Crystal & Case & Functional & Remark & Initial-state Zn 1s core-level binding energy shift relative to the Zn average in the defect-free film [eV] & Initial-state Zn 1s core-level binding energy shift relative to the same atom in the defect-free structure [eV] \\
\hline
non-crystalline In-Zn oxide of metal composition In:Zn = 1:5 & Zn atom (bonded to 4 O; 3.28 Å from the defect) at an O vacancy holding two H (charge +2; as one H on metal and a hydroxyl; the missing O was bonded to 2 In and 2 Zn; nearest metals Zn at 1.9 Å, Zn at 1.9 Å, In at 2.6 Å, In at 2.9 Å and Zn at 3.3 Å) & r2SCAN & not checked against measurements; a learned potential made the glass; without the cell's charged background, about 0.2 eV higher per unit of positive charge; with the core hole its sign may differ & -0.14 & -0.11 \\